crystal, space group, system, functional, remark, γ_eng at τ_peak [%]
TaAl₃, I4/mmm, "D0₂₂, shear (110)/[11̄0], all other stress components relaxed", r2SCAN, not checked against measurements; in r2SCAN an instability sets in before the peak, 18.8
VSi₂, P6₂22, "C40-type structure, fully relaxed shear deformation in the (0001)[1̄21̄0] system", PBEsol, not checked against measurements, 20
TiO₂, I4₁/amd, "anatase, (001)[010] shear, remaining stresses relaxed to zero", r2SCAN, not checked against measurements; in r2SCAN an instability sets in before the peak, 24.5
Cu₃Sn, Pmmn, "D0a, b < c < a, (010)[100] shear, other stress components relaxed", RPBE, not checked against measurements, 17.5
HfB₂, P6/mmm, "AlB₂-type crystal, [21̄1̄0] shear loading on (0001), cell otherwise free to relax", r2SCAN, not checked against measurements, 28
ZrAl₃, I4/mmm, "D0_23, relaxed (010)[100] shear", PBEsol, not checked against measurements, 24.5